[HSE06-D3//r2SCAN+rVV10] HO2 adsorbed on the hydroxylated α-Al2O3 (0001) surface (15.3 bridging OH nm⁻²), coverage 0.73 per nm², intact (remark: not checked against measurements): adsorption energy E_ads (negative = exothermic) = -0.92 eV
[HSE06-D3//r2SCAN+rVV10] AlMe2Cl adsorbed on Si0.5Ge0.5(100)-(2×1), with one H on each dimer atom, coverage 0.82 per nm², intact (remark: not checked against measurements; one random arrangement of the alloy; counts from the monomer, though the vapour can be largely dimers): adsorption energy E_ads (negative = exothermic) = -0.79 eV
[RPBE//rev-vdW-DF2] Al(Me-amd)I2 on NiAl(110) terminated by both Al and Ni, Me-amd: N,N'-dimethylacetamidinate (remark: the same calculation in rev-vdW-DF2 missed its lab check; some starts fell apart, so it may be short-lived): E_ads (negative if bound) = 0.22 eV, formation energy with Al(s), CH4(g), NH3(g), HI(g) and H2(g) as reference species = 2.44 eV
[rev-vdW-DF2] MoOF2 adsorbed on Mo(110) precovered with 10.7 O per nm², 1.12 nm² cell (remark: this method missed its lab check on clean surfaces; the layer rearranges into a higher form than its reference, and a lower one may exist; an adsorbed state may be short-lived; the layer has a lower arrangement that the search missed): E_ads (negative if bound) = -3.06 eV, ΔE_ads relative to the clean surface (positive = weaker adsorption) = 1.39 eV
[RPBE-D3//r2SCAN+rVV10] H2O2 adsorbed on hydroxylated anatase TiO2(001), with 4.7 terminal OH per nm², coverage 0.78 per nm², intact (remark: not checked against measurements; the real surface's reconstruction is left out): adsorption energy E_ads (negative = exothermic) = -0.49 eV
[r2SCAN+rVV10] CH2F2 adsorbed on Ir(111), with a quarter layer of O in fcc hollows (2×2), coverage 0.98 per nm², intact (remark: not checked against measurements): adsorption energy E_ads (negative = exothermic) = -0.40 eV
[HSE06-D3//r2SCAN+rVV10] AlCl3 adsorbed on α-cristobalite SiO2(101) with 4.9 Cl per nm², coverage 0.61 per nm², intact (remark: not checked against measurements; counts from the monomer, though the vapour can be largely dimers): adsorption energy E_ads (negative = exothermic) = -0.69 eV
[vdW-DF2] bare Cu(100) surface with adsorbed ethanethiol, coverage 0.99 per nm², intact (remark: the same calculation in r2SCAN+rVV10 missed its lab check): adsorption energy E_ads (negative = exothermic) = -0.56 eV
[HSE06-D3//r2SCAN+rVV10] atomic S adsorbed on hydroxylated monoclinic HfO2(-111), with 2.3 terminal OH and 2.3 bridging OH per nm², coverage 0.76 per nm² (remark: not checked against measurements; a bond of the surface opens): adsorption energy E_ads (negative = exothermic) = -2.33 eV
[vdW-DF2] H2S/W2N(001) (clean surface, tetragonal β-Mo2N-type phase), coverage 0.68 per nm², intact (remark: the same calculation in r2SCAN+rVV10 missed its lab check; the clean slab may have lower forms; the surface is metastable, as it has a lower form; at best metastable, as a reacted form is lower in r2SCAN+rVV10; a bond of the surface opens): adsorption energy E_ads (negative = exothermic) = -0.64 eV
[vdW-DF2] SiH(NMe2)3 adsorbed on Ru(0001), with a full layer of H in fcc hollows, coverage 0.99 per nm², intact (remark: not checked against measurements): adsorption energy E_ads (negative = exothermic) = -0.60 eV
[vdW-DF2] OH adsorbed on TiN(111), with a full layer of O in the places of the next N, coverage 1.08 per nm², intact (remark: not checked against measurements; an idealized termination; a bond of the surface opens): adsorption energy E_ads (negative = exothermic) = -4.42 eV
[rev-vdW-DF2] cyclopentadiene (C5H6) on the mixed Al/Co termination of CoAl(110) (remark: this method missed its lab check): E_ads (negative if bound) = -2.00 eV, ΔE_f [CH4(g)/H2(g) reference] = 4.00 eV
[optB88-vdW//rev-vdW-DF2] Ni(PF3)4 adsorbed on Ni/Si-terminated NiSi(111) precovered with 2.6 Si per nm², 1.54 nm² cell (remark: the same calculation in rev-vdW-DF2 missed its lab check on clean surfaces): E_ads (negative if bound) = -0.75 eV, ΔE_ads relative to the clean surface (positive = weaker adsorption) = -0.01 eV
[r2SCAN+rVV10] C2H6 adsorbed on hydroxylated bixbyite Y2O3(111), with 3.1 bridging OH per nm², coverage 0.52 per nm², intact (remark: not checked against measurements): adsorption energy E_ads (negative = exothermic) = -0.41 eV
[optB88-vdW//rev-vdW-DF2] Si(CH3)3(N(CH3)2) adsorbed on W(110) (remark: the same calculation in rev-vdW-DF2 missed its lab check): E_ads (negative if bound) = -1.18 eV, E_f (vs. CH4(g), NH3(g), SiH4(g), H2(g)) = 0.97 eV
[rev-vdW-DF2//r2SCAN+rVV10] HBr adsorbed on hydroxylated β-Ga2O3(010) with 5.8 terminal OH and 5.8 bridging OH per nm², coverage 0.73 per nm², intact (remark: not checked against measurements; at best metastable, as a reacted form is lower in r2SCAN+rVV10): adsorption energy E_ads (negative = exothermic) = -0.31 eV
[RPBE//rev-vdW-DF2] SiO adsorbate on the silicon-terminated (112) face of tetragonal-phase MoSi2 (remark: the same calculation in rev-vdW-DF2 missed its lab check; the surface itself rearranges): E_ads (negative if bound) = -1.97 eV, E_form (ref. H2O(g), SiH4(g), H2(g)) = -0.62 eV
[rev-vdW-DF2] HCHO adsorbed on Si-terminated TaSi2(10-12) (remark: this method missed its lab check; the surface itself rearranges): E_ads (negative if bound) = -1.97 eV, E_form (ref. CH4(g), H2O(g), H2(g)) = 0.37 eV
[optB88-vdW//rev-vdW-DF2] PF3 adsorbed on Rh(111) precovered with 6.0 Cl per nm², 1.01 nm² cell (remark: the same calculation in rev-vdW-DF2 missed its lab check on clean surfaces): E_ads (negative if bound) = -1.68 eV, ΔE_ads relative to the clean surface (positive = weaker adsorption) = 0.13 eV
[ωB97M-V//r2SCAN+rVV10] clean p(2×2) Ge(100) with tilted (buckled) surface dimers and adsorbed CF3COOH, coverage 0.78 per nm², intact (remark: the same calculation in r2SCAN+rVV10 missed its lab check): adsorption energy E_ads (negative = exothermic) = -1.06 eV
[rev-vdW-DF2] AlMe2Cl adsorbed on bare Ta(110), coverage 0.81 per nm², intact (remark: the same calculation in r2SCAN+rVV10 missed its lab check; counts from the monomer, though the vapour can be largely dimers; at best metastable, as a reacted form is lower in r2SCAN+rVV10): adsorption energy E_ads (negative = exothermic) = -2.00 eV
[RPBE//rev-vdW-DF2] Al/Ir-terminated IrAl(110) with adsorbed Al(CH3)2F (remark: the same calculation in rev-vdW-DF2 missed its lab check): E_ads (negative if bound) = -1.09 eV, ΔE_form (ref. Al(s), CH4(g), HF(g), H2(g)) = -1.05 eV
[ωB97M-V//r2SCAN+rVV10] SiCl4 on GaN(0001) terminated by a 3:1 mix of NH2 and NH3 on the top Ga atoms, coverage 0.95 per nm², intact (remark: not checked against measurements; the slab has an unscreened polarization field; at best metastable, as a reacted form is lower in r2SCAN+rVV10): adsorption energy E_ads (negative = exothermic) = -0.45 eV
[rev-vdW-DF2//r2SCAN+rVV10] Si2H6 on F-terminated wurtzite ZnO(10-10), 11.9 F per nm², coverage 0.75 per nm², intact (remark: not checked against measurements; the surface is metastable, as it has a lower form; at best metastable, as a reacted form is lower in r2SCAN+rVV10): adsorption energy E_ads (negative = exothermic) = -0.36 eV
[RPBE//rev-vdW-DF2] SiBr2 adsorbed on Si-terminated C54-TiSi2(111) precovered with 17.6 Si per nm², 1.36 nm² cell (remark: the same calculation in rev-vdW-DF2 missed its lab check on clean surfaces; the surface itself rearranges; the layer rearranges into a lower form than its reference; the layer has a lower arrangement that the search missed; the search may have missed a lower arrangement of the layer): E_ads (negative if bound) = -2.26 eV
[RPBE-D3//r2SCAN+rVV10] SiH2Cl2 adsorbed on Si(100)-(2×1) with one OH and one H per dimer, all OH on the same side of the row, coverage 0.85 per nm², intact (remark: not checked against measurements): adsorption energy E_ads (negative = exothermic) = -0.41 eV
[RPBE//rev-vdW-DF2] SiH4 adsorbed on the Si-terminated NbSi2(10-12) surface (remark: the same calculation in rev-vdW-DF2 missed its lab check; some starts fell apart, so it may be short-lived): E_ads (negative if bound) = -0.22 eV
[RPBE//rev-vdW-DF2] SiH3CH3 adsorbate on the silicon-terminated (112) face of tetragonal-phase WSi2 (remark: the same calculation in rev-vdW-DF2 missed its lab check): E_ads (negative if bound) = 0.15 eV, E_form (ref. CH4(g), SiH4(g), H2(g)) = 0.47 eV
[r2SCAN+rVV10//rev-vdW-DF2] AlCpCl2 adsorbed on Al/Rh-terminated RhAl(110) (remark: the same calculation in rev-vdW-DF2 missed its lab check): E_ads (negative if bound) = -2.99 eV, ΔE_form (ref. Al(s), CH4(g), HCl(g), H2(g)) = 1.23 eV
[RPBE//rev-vdW-DF2] MoF4 adsorbed on the Si-terminated Mo5Si3(110) surface (remark: the same calculation in rev-vdW-DF2 missed its lab check): E_ads (negative if bound) = -1.23 eV, formation energy w.r.t. Mo(s) + HF(g) + H2(g) = -1.26 eV
[ωB97M-V//r2SCAN+rVV10] EtOH adsorbed on a free monolayer of WS2, coverage 0.72 per nm², intact (remark: not checked against measurements): adsorption energy E_ads (negative = exothermic) = -0.33 eV